First-principles data

r2SCAN meta-GGA gives Y3P2Se in Immm an E_form of -2.01 eV/atom.
r2SCAN+rVV10 predicts that Rb2Ag3Cl5 in #12 has an E_form of -1.32 eV/atom.